DFT results

[PBEsol] Si: silicon with 2 B added and 3 Si removed, in charge state −2, structure 606e9c: energy change from the start = -0.40 eV
[PBEsol] HfO2: monoclinic HfO2 with 1 Al and 1 N added, and 1 Hf and 2 O removed, in charge state −2, structure 78f0c5: energy change from the start = -0.33 eV
[DFT-r2SCAN] Cu: the Cu(100) surface with 1 Cu and 2 Si added, structure 38836c: energy change from the start = -0.94 eV
[PBEsol] GaN: GaN with 4 H added, structure f9afae: energy change from the start = -2.87 eV
[DFT-r2SCAN] MoTe2 monolayer with 1 Mo removed and 1 N, 1 O and 1 H added (configuration 897146): energy change from the start = 0.79 eV
[DFT-r2SCAN] Ge: germanium with 2 C added and 3 Ge removed, structure 9bc8b5: energy change from the start = -0.44 eV
[PBEsol] Al2O3: α-Al2O3 with 1 C and 1 H added, and 1 Al and 2 O removed, in charge state +2, structure 7e2789: energy change from the start = -0.51 eV
[PBEsol] In2O3: In2O3 with 3 O removed, in charge state +2, structure b8d506: energy change from the start = -0.13 eV
[PBEsol] SiC: 4H-SiC with 3 H added and 1 Si removed, in charge state +1, structure 67870a: energy change from the start = -2.31 eV
[PBEsol] SiO2: α-quartz with 1 Al, 1 C and 3 H added, and 2 Si removed, in charge state −1, structure fe64de: energy change from the start = 0.26 eV
[PBEsol] MoS2: monolayer MoS2 with 2 O and 1 H added, and 1 Mo removed, structure 59eac7: energy change from the start = 0.27 eV
[DFT-r2SCAN] ZrO2: monoclinic ZrO2 with 1 C, 1 N and 1 H added, and 1 O removed, structure 9e8b11: energy change from the start = -3.13 eV
[DFT-r2SCAN] AlN: AlN with 2 O added and 3 N removed, in charge state +2, structure 1f754c: energy change from the start = -1.30 eV